harmonic transition-state theory on optB88-vdW//rev-vdW-DF2 run on reaction Ru(acac)2(CO)2* + O* → Ru(CH3C(O)CHC(CH2)O)(acac)(CO)2* + OH* on Ru(10-15), acac: acetylacetonate (remark: the same calculation in rev-vdW-DF2 missed its lab check on barriers; a lower path, on which other bonds change too, may exist) finished: log10 of the forward rate coefficient in s⁻¹ per surface site at 200 °C, for unit coverages of the reactants = -1.5, log10 of the forward rate coefficient in s⁻¹ per surface site at 300 °C, for unit coverages of the reactants = 0.9, log10 of the forward rate coefficient in s⁻¹ per surface site at 400 °C, for unit coverages of the reactants = 2.6, common logarithm of the rate constant of the back reaction in s⁻¹ per site, at 300 °C and unit coverages = -13.3
harmonic transition-state theory on optB88-vdW//rev-vdW-DF2 run on MoH_ads → Mo_ads + H_ads on the (110) surface of molybdenum (remark: the same calculation in rev-vdW-DF2 missed its lab check on barriers) finished: log₁₀ of the forward rate constant kf (s⁻¹) at 200 °C = 12.0, log₁₀ of the forward rate constant kf (s⁻¹) at 300 °C = 12.2, log₁₀ of the forward rate constant kf (s⁻¹) at 400 °C = 12.4, common logarithm of the rate constant of the back reaction in s⁻¹ per site, at 300 °C and unit coverages = 10.7